Simulation summary

At the MACE-MPA-0 (machine-learned potential) level, CuGa3P2S2 (P-4m2) shows a volume of 20.1 Å3/atom.

At the r2SCAN level, LiCuZn2 (P63/mmc) shows a volume of 14.5 Å3/atom.

According to PBEsol, RbOsF6 (R-3m) has a volume of 16.9 Å3/atom.

At the r2SCAN level, HfAuPtZn (F-43m) shows a volume of 16.9 Å3/atom.